Calculated properties

[r²SCAN+rVV10] Ba2OSe (space group P4/nmm, No. 129): formation energy per atom = -2.58 eV per atom
[DFT (r2SCAN)] Nb5B6 (niobium boride) (space group Cmmm, No. 65): G-modulus = 213 GPa, Young's modulus = 510 GPa
[r²SCAN+rVV10, against HSE06's band edges] Ga3AsTe2Se (space group Cm, No. 8), Sb_Te: EA − EV = 0.40 eV, ionisation energy of the defect's deepest level with respect to the closer band edge = 0.40 eV
[DFT (r2SCAN)] MgV47N24 (magnesium vanadium nitride) (space group Cm, No. 8): cell volume per atom = 10.4 Å³ per atom
[DFT (r2SCAN)] Sr3Ga2O6 (strontium gallium oxide) (space group I4/mmm, No. 139): ion-clamped dielectric constant (r²SCAN) = 3.79
[DD-RSH-CAM with spin-orbit coupling] MgSn2O3 (magnesium tin oxide) (space group Pnma, No. 62): theoretical smallest vertical gap relative to the band gap Eg, both from DD-RSH-CAM = 0.44 eV
[vdW-DF-cx] beta-As2Te3 (space group R-3m): formation energy per atom = -0.01 eV per atom; vs lab value: As2Te3 (monoclinic, C2/m): formation enthalpy = -37.7 kJ/mol (298.15 K)
[DFT (r2SCAN)] RePt8 intermetallic (space group I4/mmm, No. 139): theoretical bandgap energy = 0.00 eV
[DFT (r2SCAN)] Fe4Ir intermetallic (space group I4/m, No. 87), (100) face: specific surface energy = 2.55 J/m^2
[HSE06, as a correction to r²SCAN+rVV10] beta-TeO2 (space group Pbca, No. 61), (001) face: ionisation energy (IE) of the most stable crystal face calculated with HSE06 = 6.34 eV, E_vac − EC (HSE06) = 3.00 eV
[hybrid DFT (HSE06)] GaNaGe2O6 pyroxene: theoretical Eg (direct) = 5.07 eV
[r²SCAN+rVV10] Sr2Bi2S5 (strontium bismuth sulfide) (space group Pnma, No. 62): formation energy per atom = -1.35 eV per atom
[the study of adsorption in HSE06 (starting from r²SCAN's structures)] WRh2Zn (space group P4/mmm), (001) surface: hydrogen adsorption energy calculated with the HSE06 hybrid functional = -0.50 eV, energy of adsorption of CO from the Heyd–Scuseria–Ernzerhof (HSE06) functional = -1.471 eV, HSE06-calculated ΔE_H* − ΔE_CO* = 0.97 eV
[DFT (r2SCAN)] FeCo5Ga4 intermetallic (space group P4/mmm, No. 123): degree of elongation of the equilibrium particle shape = 1.04, Wulff shape flatness = 1, Wulff-shape surface energy Σγ_hkl A_hkl/ΣA_hkl = 1.84 J/m^2, formation energy E_f of 5 nm NPs = -0.025 eV per atom, Wulff shape sphericity Ψ = 0.92
[hybrid DFT (HSE06)] CsCuO (cesium copper oxide) (space group Cmcm, No. 63): theoretical Eg (direct) = 2.27 eV, theoretical E_gap with SO coupling = 2.24 eV
[r²SCAN+rVV10] In4As3P (space group P-43m): formation energy per atom = -0.35 eV per atom